Crystal  Case  Functional  Remark  Quadrupole coupling C_Q of ⁶⁷Zn [MHz]
low-density amorphous InGaZnO<sub>4</sub> (4.75 g/cm³)  Zn atom (bonded to 4 O; 3.98 Å from the defect) at interstitial H (charge -1; as a hydroxyl; nearest metals Ga at 2.4 Å, Ga at 2.5 Å, Zn at 2.5 Å, Zn at 3.2 Å and In at 3.4 Å)  HSE06 on r2SCAN geometries  such values missed their lab check; a learned potential made the glass; metals trap two of the electrons, and in HSE06 such forms are almost never as stable as charge +1; includes a lasting rearrangement of the glass  22.2